Calculated properties

Tris(cyclopentadienyl)lanthanum adsorbed on bare TiN(100) (1.16 nm² cell) was studied in transition-state theory on r2SCAN+rVV10 (remark: not checked against measurements), where its Arrhenius activation energy of molecular desorption (250 °C) equals 1.20 eV, its log10 of the prefactor of molecular desorption in s⁻¹ (250 °C) equals 18.5, its log10 of the rate constant of molecular desorption in s⁻¹ (150 °C) equals 4.1, its log10 of the rate constant of molecular desorption in s⁻¹ (250 °C) equals 6.9, its log10 of the rate constant of molecular desorption in s⁻¹ (350 °C) equals 8.7 and its log10 of the rate constant of molecular desorption in s⁻¹ (450 °C) equals 10.0.